crystal, symmetry, functional, remark, net magnetization [μB per atom]
Tl2MgNiAl4F18, No. 2, r2SCAN meta-GGA, the magnetic order is undecided, 0.08